| crystal | symmetry | system | functional | result |
|---|---|---|---|---|
| Cu<sub>3</sub>Mg<sub>2</sub>Pt | R-3m | - | r2SCAN | density 8.208 g/cm³; mean distance to the nearest neighbour 2.590 Å; lattice constant a 4.850 Å; lattice constant c 12.94 Å; mean distance from Pt to its 12 nearest neighbours 2.709 Å |
| ordered Mo<sub>0.75</sub>W<sub>0.25</sub>TeSe | Pm | - | r2SCAN+D3(BJ) | formation energy -0.47 eV per atom |
| Sc<sub>3</sub>Zr | P2<sub>1</sub>/m | - | r2SCAN | volume 24.5 Å³ per atom |
| ordered CaSn<sub>2</sub>Se<sub>1.5</sub>S<sub>1.5</sub> | P2/c | 2 + 2 superlattice | LDA | formation energy -1.03 eV per atom |
| Cr<sub>6</sub>CuPt | P-4m2 | 2 + 2 superlattice | optB86b-vdW | net magnetic moment 0.06 μB per atom |
| Co<sub>2</sub>Fe<sub>2</sub>NiPt | P6mm | 1 + 1 superlattice | EAM (force field) | bulk modulus 195 GPa |
| germanium phosphide (GeP) | - | two-dimensional (2D) nanosheet, two layers, turned 180°, P over Ge | HISS | electron affinity 4.34 eV |
| CuTa<sub>5</sub> | P4/mmm | - | vdW-DF2 | calculated band gap 0.00 eV |
| CrNa<sub>2</sub>Se<sub>4</sub>Ti | P2/m | - | HSE06 | net magnetic moment 0.50 μB per atom |
| Ag<sub>2</sub>CuMgSc<sub>4</sub> | C2/m | 2 + 2 superlattice | PBEsol | density of states within about 0.4 eV of the Fermi level 0.933 states/eV per atom |
| LiIrNiGa | F-43m | - | PBEsol | formation energy -0.35 eV per atom |
| ScTiGe | P4/nmm | - | AM05 | calculated band gap 0.00 eV |